{"formula": "cation-codoped polar orthorhombic Hf0.5Zr0.5O2 containing Y (6.25% of cation sites) and Ta (6.25% of cation sites)", "case": "(001) film, -2% biaxial strain, Hf14Zr14Y2Ta2O64 SQS cell, homogeneous polarization switching with polar and spacer layers interchanged", "xc": "r2SCAN+rVV10", "transition-state volume per cation [Å³]": 32.76, "computed band gap (at the transition state) [eV]": 4.31}
{"formula": "bare monoclinic HfO2(-111)", "case": "band of the symmetric Si-C stretch of CH3 bonded to Si (one mode per cell) at the reacting site after the step SiMe3Cl → SiMe3* + Cl*, 1.3 nm² cell", "xc": "r2SCAN+rVV10", "remark": "such values missed their lab check in r2SCAN+rVV10; the product may have lower forms", "harmonic vibrational frequency [cm⁻¹]": 620, "harmonic freq. (deuterated, H → D) [cm⁻¹]": 550}
{"formula": "a-InGaZnO4 (cooling rate 3 K/ps)", "case": "O atom (of a hydroxyl; neighbours Ga at 1.84 Å (which has 4 O), Zn at 2.02 Å (5 O); H at 0.983 Å; 0.98 Å from the defect) at interstitial H (charge +1; as a hydroxyl; nearest metals Ga at 2.4 Å, Zn at 2.5 Å, In at 2.9 Å, Zn at 3.0 Å and Ga at 3.3 Å)", "xc": "r2SCAN with a full core hole", "remark": "such values missed their lab check; a learned potential made the glass", "O K-edge onset energy relative to that of the same atom in the defect-free cell [eV]": 2.23, "defect-induced shift of the same atom's O K-edge absorption centroid [eV]": 1.23}
{"formula": "single Ta adatom on bare CoSi2(111), ending in a Si-Co-Si trilayer", "xc": "r2SCAN+rVV10", "remark": "this method missed its lab check on metal adatoms", "adsorption energy relative to the free atom (negative = bound) [eV]": -8.658}
{"formula": "the reaction CO* → C* + O* on Ru/Si-terminated CsCl-type RuSi(110) precovered with 6.2 CO per nm²", "case": "0.97 nm² cell", "xc": "harmonic transition-state theory on rev-vdW-DF2", "remark": "this method missed its lab check on clean surfaces' barriers; the surface itself rearranges", "log₁₀ of the forward rate constant k_f (s⁻¹) at 200 °C": -12.2, "log₁₀ of the forward rate constant k_f (s⁻¹) at 300 °C": -7.9, "log₁₀ of the forward rate constant k_f (s⁻¹) at 400 °C": -4.9, "log10 k_b (s⁻¹ per site, unit coverages) at 300 °C": -3.6, "common logarithm of the reaction probability per surface collision from the gas phase at 300 °C, layer blocking not included": -12.3}
{"formula": "formation of Ru(PF3)4* and PF3* from Ru(PF3)5* on ruthenium (0001) precovered with NH at an areal density of 5.7 × 10¹⁴ cm⁻²", "case": "surface cell area 1.59 nm²", "xc": "harmonic transition-state theory on r2SCAN+rVV10//rev-vdW-DF2", "remark": "the same calculation in rev-vdW-DF2 missed its lab check on clean surfaces' barriers; only an estimate, as no saddle converged; may be too fast, as any rise to the separated fragments isn't counted", "log₁₀ of the forward rate constant k_f (s⁻¹) at 200 °C": 0.8, "log₁₀ of the forward rate constant k_f (s⁻¹) at 300 °C": 3.1, "log₁₀ of the forward rate constant k_f (s⁻¹) at 400 °C": 4.7, "common logarithm of the reaction probability per surface collision from the gas phase at 300 °C, layer blocking not included": -8.0}
{"formula": "diamond cubic Si", "sg": "Fd-3m", "case": "S on Si's site next to interstitial H, charge 0, spin 1/2, about C3v symmetry, nucleus: H with 1 Si at 1.52 Å, part of the defect, 5.9 Å from the atom with the most spin", "xc": "HSE", "remark": "the cell is far too small for this state", "smallest-magnitude principal value of the ¹H hyperfine tensor [MHz]": 6.44, "median-magnitude eigenvalue of A(¹H) [MHz]": 6.44, "largest-magnitude eigenvalue of A(¹H) [MHz]": 6.75}
{"formula": "the reactant complex of the gas-phase protolysis W(OH)Cl4 + H2O → W(OH)2Cl3 + HCl", "case": "doublet", "xc": "PBE0-D3(BJ)//ωB97X-D3(BJ)", "remark": "not checked against measurements; strong spin-orbit coupling is left out", "298 K enthalpy referenced to the isolated reactants [kJ/mol]": -61.6}
{"formula": "NiCp(NO) adsorbed on Ni/Si-terminated NiSi(111) precovered with 7.8 Ni per nm²", "case": "1.16 nm² cell", "xc": "r2SCAN+rVV10//rev-vdW-DF2", "remark": "the same calculation in rev-vdW-DF2 missed its lab check on clean surfaces; it binds differently on the clean surface", "change in adsorption energy relative to the clean surface (positive = weaker binding) [eV]": -0.56}
{"formula": "threefold-coordinated Si with two O and one Si neighbours and an unpaired dangling bond, near the SiO2/Si(110) interface", "case": "1.4 Å into the amorphous SiO2 from interface 1, total charge 0, reaction: among the atoms of Si• + H2S, a step that breaks S-H and forms Si-H", "xc": "r2SCAN + harmonic transition-state theory", "remark": "one path at one site in one model; a more direct path may be much lower; the reactants have a lower arrangement; only H's modes are counted; no tunnelling; not checked against measurements", "k_f,H/k_f,D at 125 °C": 2.4, "k_f,H/k_f,D at 400 °C": 1.8}
{"formula": "orthorhombic MoN", "sg": "Pnma", "case": "molybdenum-site cadmium", "xc": "r²SCAN", "remark": "not checked against measurements; the perfect host can distort, which makes this less sure", "dissolution energy of Cd with elemental bulk Cd and Mo as reference states [eV]": 3.22}
{"formula": "La2O3 (amorphous)", "case": "reaction La-O + HCl → La-Cl + H-O of one molecule with one La-O bond, single representative site, r(La–O) = 2.41 Å, 6 O on the attacked La, 4 La on the leaving O, angles to the bond 95°/98°/110°", "xc": "r2SCAN+rVV10", "remark": "this method missed its lab check on reaction energies; a learned potential made the glass; other bonds change too; the search is unsure in glasses with a metal; the molecule falls apart with no barrier; the attacked bond doesn't fully break", "ΔE_r with respect to the isolated gas molecule and the empty glass host (exothermic if < 0) [eV]": -1.70}